r2SCAN predicts that an O atom (bonded to 1 Ga and 3 Zn; 2.77 Å from the defect) at interstitial H (charge -1; as a hydroxyl; nearest metals Zn at 2.4 Å, Zn at 2.4 Å, Zn at 2.4 Å, Zn at 2.9 Å and Zn at 3.0 Å) in InGaZnO₄ with an amorphous structure (remark: not checked against measurements; a learned potential made the glass; metals trap two of the electrons, and in HSE06 such forms are almost never as stable as charge +1; includes a lasting rearrangement of the glass; without the cell's charged background, about 0.2 eV higher per unit of positive charge; with the core hole its sign may differ) has an initial-state O 1s core-level binding energy shift relative to the O average in the defect-free film of 0.49 eV and an initial-state oxygen 1s core-electron binding energy minus that of the same atom without the defect of 0.03 eV.